DFT results

Within GGA-PBEsol, AuZnBa$_{2}$ (space group P3m1, #156) is found to have a D(E) averaged from about 0.2 eV below to about 0.2 eV above E$_{F}$ of 1.080 states/eV per atom, a Voigt–Reuss–Hill shear modulus of 6.36 GPa, a Hill Young's modulus E$_{H}$ of 16.80 GPa, a c$_{11}$ of 28.41 GPa, a c$_{12}$ of 12.56 GPa and a c$_{13}$ of 7.48 GPa.